DFT results

1. m-hafnia, Cu–Al complex (Cu_i–Al_Hf), charge +1, spin 1/2, about C1 symmetry, nucleus: O with 1 Al at 1.92 Å, 1 Cu at 1.95 Å and 2 Hf at 2.17 to 2.22 Å, 1.95 Å from the atom with the most spin: r2SCAN on HSE06 geometries (remark: in a test radical the isotropic part was over 25% off the all-electron value) ¹⁷O Fermi contact term -44.5 MHz, axial component of the ¹⁷O hyperfine tensor, (A∥ − A_iso)/2 -17.4 MHz